Task: estimate the r²SCAN result for ScZr5In3 in P63/mcm.
Answer: plasma frequency 3.05 eV, rms Fermi velocity 3.20 ×10⁵ m/s, resistivity times mean free path 18.2 ×10⁻¹⁶ Ω m², lowest plasma frequency 1.98 eV, highest plasma frequency 4.47 eV and resistivity times mean free path along best axis 8.72 ×10⁻¹⁶ Ω m²

Q: What does r²SCAN give for LiBaAsF6 in P312?
A: The field gradient Vzz (F) is 6.85 ×10²¹ V/m² and the field gradient's asymmetry (F) is 0.12.